DFT results

When interstitial H near the interface of h-BN on monolayer WSe2 (3.3 Å into the h-BN from interface 2, bonded to 1 N at charge +1, bonded to 2 B at charge -1) is calculated with TASK (remark: one site in one model; shallow levels aren't counted; includes a wider rearrangement of the stack), the stable charge with the Fermi level at the VBM of monolayer WSe2 is 1 e and the stable charge with the Fermi level at the CBM of monolayer WSe2 is -1 e.
We ran TASK on an O vacancy near the interface of amorphous Al2O3 on monolayer WSe2 (2.5 Å into the amorphous Al2O3 from interface 2, at a site bonded to 3 Al) (remark: one site in one model; shallow levels aren't counted; a lower structure may be missing) and found that its stable charge with the Fermi level at the VBM of monolayer WSe2 is 2 e and its stable charge with the Fermi level at the CBM of monolayer WSe2 is 0.00 e.